{"formula": "AgCuTiTe3", "sg": "C2/m", "case": "electrons", "xc": "r2SCAN + spin-orbit coupling", "remark": "The undoped crystal's own electrons and holes change the coefficient by 10 μV/K or more up to 10¹⁹ per cm³ at 300 K, up to 10²⁰ at 600 K and up to 10²¹ at 900 K, and the second set's often at heavier doping and lower temperature too. Those values, of which some even have their sign reversed, hang on the gap, and on giving electrons and holes the same relaxation time. r2SCAN usually makes a gap too narrow. HSE06 gives these bands a gap of 0.46 eV", "S (300 K, doping 1e+18 cm⁻³) [μV K⁻¹]": 64, "S (300 K, doping 1e+19 cm⁻³) [μV K⁻¹]": -105, "S (300 K, doping 1e+20 cm⁻³) [μV K⁻¹]": -196, "S (300 K, doping 1e+21 cm⁻³) [μV K⁻¹]": -26}
{"formula": "SrLaAgTe2S", "sg": "Cmcm", "xc": "r2SCAN + spin-orbit coupling", "undoped electrical conductivity over relaxation time at 600 K [×10¹⁸ per Ω m s]": 5.2e-05, "undoped electrical conductivity over relaxation time at 900 K [×10¹⁸ per Ω m s]": 0.0041}
{"formula": "GaAl2N3", "sg": "Cc", "xc": "r²SCAN", "elastic stiffness constant C44 [GPa]": 108, "elastic stiffness constant C55 [GPa]": 108, "elastic stiffness constant C66 [GPa]": 145, "elastic stiffness constant C15 [GPa]": 52.8, "elastic stiffness constant C25 [GPa]": -52.8, "elastic stiffness constant C35 [GPa]": -0.6}
{"formula": "InRuO4", "sg": "P21/c", "xc": "HSE", "high-frequency dielectric constant": 7.61, "real part of the refractive index": 2.76, "double refraction": 0.341, "optical reflectivity at photon energies below E_g": 0.219, "electronic dipole polarizability [Å³ per formula unit]": 11.5}
{"formula": "Pd3PtS4", "sg": "P4_2/m", "case": "electron carriers", "xc": "HSE06 + spin-orbit coupling", "peak thermoelectric power factor per relaxation time at room temperature [×10¹⁰ W/(m K² s)]": 8.9, "peak thermoelectric power factor per relaxation time at 600 K [×10¹⁰ W/(m K² s)]": 25, "peak thermoelectric power factor per relaxation time at 900 K [×10¹⁰ W/(m K² s)]": 41}
{"formula": "Na5Fe3F14", "sg": "P4/mnc", "xc": "r2SCAN+U", "remark": "has imaginary modes", "most negative phonon frequency [cm^-1]": -64, "maximum phonon frequency [cm^-1]": 617, "highest long-wavelength LO phonon frequency ω_LO [cm^-1]": 610}
{"formula": "YAlWO6", "sg": "P-31c", "case": "positive charge carriers (holes)", "xc": "r2SCAN + spin-orbit coupling", "S (600 K, doping 1e+18 cm⁻³) [μV K⁻¹]": 817, "S (600 K, doping 1e+19 cm⁻³) [μV K⁻¹]": 619, "S (600 K, doping 1e+20 cm⁻³) [μV K⁻¹]": 420, "S (600 K, doping 1e+21 cm⁻³) [μV K⁻¹]": 224}
{"formula": "Fe2P-type Pt2Ge", "sg": "P-62m", "xc": "r2SCAN + spin-orbit coupling", "remark": "The undoped crystal's own electrons and holes change the coefficient by 10 μV/K or more up to 10²¹ per cm³ at 300 K, up to 10²¹ at 600 K and up to 10²¹ at 900 K, and the second set's often at heavier doping and lower temperature too. Those values hang on the overlap, and on giving electrons and holes the same relaxation time. HSE06 gives these bands no gap", "S (undoped, τ ∝ 1/DOS, 300 K) [μV K⁻¹]": -6, "S (undoped, τ ∝ 1/DOS, 600 K) [μV K⁻¹]": -11, "S (undoped, τ ∝ 1/DOS, 900 K) [μV K⁻¹]": -16}
{"formula": "CdZn3Se4", "sg": "Amm2", "xc": "r2SCAN+rVV10 and r2SCAN", "wavenumber of the most intense infrared band [cm^-1]": 198, "band strength A of the most intense IR absorption [km/mol]": 311, "summed IR intensity ΣI_IR [km/mol]": 1357, "highest longitudinal-optic (LO) polar mode frequency [cm^-1]": 244}
{"formula": "Ti4SiN3", "sg": "P6_3/mmc", "xc": "r²SCAN", "per-axis rms displacement of Ti atoms from equilibrium at 298 K [angstrom]": 0.057, "per-axis rms displacement of Si atoms from equilibrium at 298 K [angstrom]": 0.093, "per-axis rms displacement of N atoms from equilibrium at 298 K [angstrom]": 0.058}
{"formula": "SeO2", "sg": "P212121", "xc": "r2SCAN+rVV10", "phonon contribution to the Helmholtz free energy (T = 50 K) [meV per atom]": 66, "phonon contribution to the Helmholtz free energy (T = 100 K) [meV per atom]": 64, "phonon contribution to the Helmholtz free energy (T = 200 K) [meV per atom]": 52, "phonon contribution to the Helmholtz free energy (T = 298 K) [meV per atom]": 32, "phonon contribution to the Helmholtz free energy (T = 600 K) [meV per atom]": -65, "phonon contribution to the Helmholtz free energy (T = 1000 K) [meV per atom]": -248}
{"formula": "CsAg3S2", "sg": "C2/m", "xc": "r2SCAN + spin-orbit coupling", "remark": "The undoped crystal's own electrons and holes change the coefficient by 10 μV/K or more up to 10¹⁸ per cm³ at 600 K and up to 10¹⁹ at 900 K, and the second set's often at heavier doping and lower temperature too. Those values, of which some even have their sign reversed, hang on the gap, and on giving electrons and holes the same relaxation time. r2SCAN usually makes a gap too narrow. HSE06 gives these bands a gap of 1.31 eV", "S (undoped, highest-σ direction, 600 K) [μV K⁻¹]": -3, "S (undoped, highest-σ direction, 900 K) [μV K⁻¹]": 10, "intrinsic S at T = 600 K along the principal axis with the second-largest σ [μV K⁻¹]": -596, "intrinsic S at T = 900 K along the principal axis with the second-largest σ [μV K⁻¹]": -391, "thermoelectric power of the undoped crystal along its least conducting principal axis at 600 K [μV K⁻¹]": -610, "thermoelectric power of the undoped crystal along its least conducting principal axis at 900 K [μV K⁻¹]": -433}
{"formula": "Sr6TeSe5", "sg": "C2/m", "case": "positive charge carriers (holes)", "xc": "HSE06 + spin-orbit coupling", "S (900 K, doping 1e+18 cm⁻³) [μV K⁻¹]": 645, "S (900 K, doping 1e+19 cm⁻³) [μV K⁻¹]": 447, "S (900 K, doping 1e+20 cm⁻³) [μV K⁻¹]": 254, "S (900 K, doping 1e+21 cm⁻³) [μV K⁻¹]": 90}
{"formula": "YScIn2O6", "sg": "R3", "case": "positive charge carriers (holes)", "xc": "HSE06 + spin-orbit coupling", "S (600 K, doping 1e+18 cm⁻³) [μV K⁻¹]": 866, "S (600 K, doping 1e+19 cm⁻³) [μV K⁻¹]": 668, "S (600 K, doping 1e+20 cm⁻³) [μV K⁻¹]": 469, "S (600 K, doping 1e+21 cm⁻³) [μV K⁻¹]": 271}
{"formula": "YFeO4", "sg": "I4_1/amd", "xc": "r2SCAN+U", "mean on-site force constant Φ_ii of Y [N/m]": 195, "mean on-site force constant Φ_ii of Fe [N/m]": 601, "mean on-site force constant Φ_ii of O [N/m]": 197}
{"formula": "Mg3CoO4", "sg": "Cmmm", "case": "at 300 K", "xc": "r2SCAN+U", "κ_ph [W m⁻¹ K⁻¹]": 28, "isotopically pure lattice thermal conductivity [W m⁻¹ K⁻¹]": 30, "lattice thermal conductivity at a grain size of 100 nm [W m⁻¹ K⁻¹]": 15, "phonon thermal diffusivity D_ph [mm²/s]": 8.4, "volumetric specific heat at constant volume [MJ/(m³ K)]": 3.36, "heat-capacity-weighted mean anharmonic linewidth relative to frequency (%)": 1.0}
{"formula": "Ca2RhNbO6", "sg": "P2_1/c", "case": "evaluated at temperature T = 300 K", "xc": "r²SCAN", "a-axis phonon thermal conductivity κ_ph [W m⁻¹ K⁻¹]": 7.7, "lattice thermal conductivity along [010] [W m⁻¹ K⁻¹]": 7.1, "κ_ph ∥ c [W m⁻¹ K⁻¹]": 7.4}
{"formula": "K2Te", "sg": "Fm-3m", "case": "at 300 K", "xc": "r2SCAN+rVV10", "wavenumber below which modes carry 50% of the heat in a polycrystal with 100 nm grains [cm^-1]": 47, "wavenumber below which modes carry 90% of the heat in a polycrystal with 100 nm grains [cm^-1]": 105}
{"formula": "AlSiTe3", "sg": "P-31m", "case": "evaluated at temperature T = 600 K", "xc": "r2SCAN+rVV10", "a-axis κ_ph within one 100 nm crystallite [W m⁻¹ K⁻¹]": 2.5, "lattice thermal conductivity along the b axis within a single 100 nm grain [W m⁻¹ K⁻¹]": 2.5, "phonon thermal conductivity in the c direction inside one 100 nm grain [W m⁻¹ K⁻¹]": 0.36}
{"formula": "ZnAl", "sg": "R-3m", "xc": "r²SCAN", "phonon energy ħω below which 50% of the resistivity ρ(77 K) arises [meV]": 12}
{"formula": "YNi6Ge4", "sg": "P-6m2", "xc": "r²SCAN", "a-axis resistivity at room temperature [μΩ-cm]": 44, "resistivity ρ_c at room temperature [μΩ-cm]": 28}
{"formula": "Ti3Pt4Sb4", "sg": "I-42m", "case": "evaluated at temperature T = 600 K", "xc": "r²SCAN", "wavenumber below which modes carry 50% of the heat in a polycrystal with 100 nm grains [cm^-1]": 55, "wavenumber below which modes carry 90% of the heat in a polycrystal with 100 nm grains [cm^-1]": 97}
{"formula": "U2SiO8·2H2O", "sg": "Fddd", "xc": "r²SCAN", "maximum phonon frequency [cm^-1]": 3680, "highest long-wavelength LO phonon frequency ω_LO [cm^-1]": 3680, "first moment of the normalized phonon density of states [cm^-1]": 687, "T_D derived from the average phonon frequency [K]": 1319, "maximum phonon gap width Δω_max [cm^-1]": 2007, "zero-point energy [meV per atom]": 127.8}
{"formula": "LaCuMgTe3", "sg": "P2_1/m", "xc": "r2SCAN and r2SCAN+rVV10", "high-frequency dielectric constant": 9.38, "lattice contribution to the static dielectric constant": 9.22, "real part of the refractive index": 3.06, "double refraction": 0.300, "optical reflectivity at photon energies below E_g": 0.258, "electronic dipole polarizability [Å³ per formula unit]": 29.4}
{"formula": "BaMg2FeH8", "sg": "P-3m1", "xc": "r²SCAN", "volume [Å3/atom]": 10.2}
{"formula": "AuCl", "sg": "I41/amd", "case": "holes", "xc": "r2SCAN + spin-orbit coupling", "S (300 K, doping 1e+18 cm⁻³) [μV K⁻¹]": 429, "S (300 K, doping 1e+19 cm⁻³) [μV K⁻¹]": 240, "S (300 K, doping 1e+20 cm⁻³) [μV K⁻¹]": 95, "S (300 K, doping 1e+21 cm⁻³) [μV K⁻¹]": 34}
{"formula": "Ca2CuZn2P3", "sg": "P6_3/mmc", "case": "evaluated at temperature T = 300 K", "xc": "r²SCAN", "force from third-order IFCs as % of that from second-order IFCs at classical thermal displacements": 22, "Γ_4ph as a percentage of Γ_total for heat-carrying phonons": 6, "coherence contribution to lattice thermal conductivity in percent": 3}
{"formula": "taaffeite (Mg3BeAl8O16)", "xc": "r²SCAN", "average phonon frequency of the Mg atoms [cm^-1]": 366, "average phonon frequency of the Be atoms [cm^-1]": 686, "average phonon frequency of the Al atoms [cm^-1]": 439, "average phonon frequency of the O atoms [cm^-1]": 526}
{"formula": "Ba2YWO6", "sg": "C2/m", "xc": "r2SCAN+U", "phonon contribution to the Helmholtz free energy (T = 50 K) [meV per atom]": 51, "phonon contribution to the Helmholtz free energy (T = 100 K) [meV per atom]": 49, "phonon contribution to the Helmholtz free energy (T = 200 K) [meV per atom]": 34, "phonon contribution to the Helmholtz free energy (T = 298 K) [meV per atom]": 11, "phonon contribution to the Helmholtz free energy (T = 600 K) [meV per atom]": -98, "phonon contribution to the Helmholtz free energy (T = 1000 K) [meV per atom]": -300}
{"formula": "Ag3AsO4", "sg": "R3c", "xc": "HSE06 + spin-orbit coupling", "intrinsic a-axis thermopower at 900 K [μV K⁻¹]": -653, "intrinsic Seebeck coefficient along the c axis at 900 K [μV K⁻¹]": -676}
{"formula": "SrAl2Se2S2", "sg": "Cccm", "xc": "r2SCAN+rVV10", "maximum phonon frequency [cm^-1]": 498, "first moment of the normalized phonon density of states [cm^-1]": 219, "T_D derived from the average phonon frequency [K]": 420, "maximum phonon gap width Δω_max [cm^-1]": 45, "zero-point energy [meV per atom]": 40.7, "specific heat capacity at constant volume c_V (T = 298 K) [J/(g K)]": 0.427}
{"formula": "Ca3Cu2O5", "sg": "Immm", "case": "evaluated at temperature T = 600 K", "xc": "r²SCAN", "κ_ph [W m⁻¹ K⁻¹]": 3.9, "isotopically pure lattice thermal conductivity [W m⁻¹ K⁻¹]": 3.9, "lattice thermal conductivity at a grain size of 100 nm [W m⁻¹ K⁻¹]": 3.4, "phonon thermal diffusivity D_ph [mm²/s]": 1.2, "volumetric specific heat at constant volume [MJ/(m³ K)]": 3.25, "heat-capacity-weighted mean anharmonic linewidth relative to frequency (%)": 5.8}